DFT results

According to HSE06, Mo4C3 [#166] has a calculated energy gap of 0.0 eV.